Crystal; Symmetry; System; Theory; Typical F–F nearest-neighbor distance [Å]; Typical nearest-neighbor distance from F to Cu [Å]; Typical nearest-neighbor distance from F to Al [Å]; Typical Cu–Cu nearest-neighbor distance [Å]; Typical nearest-neighbor distance from Cu to Al [Å]; Typical Al–Al nearest-neighbor distance [Å]
CuAl₂; I4/mcm; random distribution of interstitial fluorine, N_defects/N_sites = 6.2/100; DFT (PBEsol); 4.69; 3.24; 1.80; 2.49; 2.50; 2.74